Simulation summary

Cu5Ni5Sc2 (Pmmm, #47), Hf(Sc) defect (next to 10 Cu and 8 Ni), 1-in-4 replacement
functional: HSE06
remark: doubtful: it includes the strain energy of another functional's geometry
substitution energy E_sub: 0.39 eV